Calculations on V4Mn (R-3m) with RPA@r2SCAN yield a ΔE_f of -0.13 eV per atom.